Bi3SbTe6 (R-3m), interstitial As, an ordered alloy, in the growth that favours it most, with chemical potentials relative to the elements of 0 eV for As
functional: r2SCAN+rVV10 with HSE06 band edges
remark: a lower state may be missing; not checked against measurements
defect formation energy ΔHD,q (q = +3, EF = EV): 0.69 eV
defect formation energy ΔHD,q (q = +2, EF = EV): 1.28 eV
defect formation energy ΔHD,q (q = +1, EF = EV): 1.49 eV
defect formation energy ΔHD,q (q = 0, EF = EV): 1.98 eV
defect formation energy ΔHD,q (q = -1, EF = EV): 2.37 eV
defect formation energy ΔHD,q (q = -3, EF = EV): 4.32 eV

rock-salt PbSe (Fm-3m), Pt on Pb's site, in the growth that favours it most, with chemical potentials relative to the elements of -0.2 eV for Pt and -0.77 eV for Pb
functional: r2SCAN+rVV10 with HSE06 band edges
remark: a lower state may be missing; not checked against measurements
defect formation energy ΔHD,q (q = +2, EF = EV): 1.39 eV
defect formation energy ΔHD,q (q = +1, EF = EV): 1.64 eV

cubic La2O3 (Ia-3), interstitial N, with the pure elements as reservoirs
functional: HSE06 hybrid DFT
remark: a lower state may be missing; not checked against measurements
defect formation energy ΔHD,q (q = -3, EF = EV): 12.30 eV

corundum-type Ga2O3, Sr at the Ga position, optimal growth conditions for doping, Sr at -5.75 eV and Ga at -3.53 eV on a chemical-potential scale where the pure elements are 0
functional: r2SCAN with HSE06 band edges + a polaron self-interaction correction
remark: not converged with the cell's size; not checked against measurements
defect formation energy ΔHD,q (q = 0, EF = EV): 4.32 eV

HfZrO4 (#2), Au interstitial, ordered phase of the alloy, optimal growth conditions for incorporation, Au chemical potential 0 eV relative to its elemental reference
functional: r2SCAN with HSE06 band edges
remark: a lower state may be missing; not checked against measurements
defect formation energy ΔHD,q (q = +2, EF = EV): 0.68 eV
defect formation energy ΔHD,q (q = +1, EF = EV): 2.75 eV
defect formation energy ΔHD,q (q = 0, EF = EV): 6.62 eV
defect formation energy ΔHD,q (q = -1, EF = EV): 10.04 eV
defect formation energy at mid-gap: 5.44 eV

Al7BN8 (Cm), Ca on B's site, an ordered alloy, in the growth that favours it most, with chemical potentials relative to the elements of -1.53 eV for Ca and -1.72 eV for B
functional: r2SCAN with HSE06 band edges + a polaron self-interaction correction
remark: the host itself is unstable; the chemical potentials are unsure; not converged with the cell's size; not checked against measurements
defect formation energy ΔHD,q (q = 0, EF = EV): 0.58 eV

cubic GaAl3P4 (#215), Hf at the Ga position, ordered alloy, under the most favorable growth conditions for the defect, Δμ_Hf = -1.82 eV and Δμ_Ga = 0 eV relative to the elemental phases
functional: r2SCAN with HSE06 band edges
remark: not checked against measurements
defect formation energy ΔHD,q (q = +1, EF = EV): 0.89 eV
defect formation energy ΔHD,q (q = -1, EF = EV): 5.53 eV
defect formation energy at mid-gap: 2.04 eV